Computed values

YGaTl (No. 189)
functional: PBEsol
atomic volume: 22.9 Å^3/atom

CrMnB8 (No. 12)
functional: PBEsol
enthalpy of formation: -0.33 eV per atom

Mg10TlIn (No. 5), -2.4% biaxial strain in the (001) plane
functional: PET-MAD-S 1.6 (machine-learned potential)
E_strained − E_unstrained: 5.563 meV atom⁻¹
average in-plane normal stress (+ tensile, − compressive): -1.631 GPa

CrTeO6 (No. 99)
functional: PBEsol
enthalpy of formation: -1.09 eV per atom

Sr2ScNbO6 (No. 87), -1.5% uniaxial strain along [100]
functional: r²SCAN
remark: doubtful: the result may have an error that comes from the set-up or the analysis
me*: 0.81 m0

ordered Mg0.4Zn0.6O (No. 160), -3% uniaxial strain along [0001], other dimensions held
functional: SevenNet-0 (machine-learned potential)
E_strained − E_unstrained: 7.453 meV atom⁻¹
applied uniaxial stress (σ > 0 for tension): -6.459 GPa

alpha-Fe, at 2 GPa
functional: PBE
incompressibility: 207 GPa
expt.: Fe (Im-3m) at ambient pressure: bulk modulus 169.8 GPa (293 K, soft)

VWN2 (No. 25), -2.4% uniaxial strain along [001], other dimensions held
functional: LAK
density of electronic states g(E) within roughly 0.2 eV on either side of the Fermi level: 0.467 states/eV per atom
mean Fermi velocity ⟨vF⟩: 4.077 10⁵ m/s
E_strained − E_unstrained: 12.68 meV atom⁻¹
applied uniaxial stress (σ > 0 for tension): -17.29 GPa